Simulation summary

Cu$_{5}$Li$_{3}$S$_{5}$ [P3m1, trigonal] by r²SCAN → formation energy -0.66 eV per atom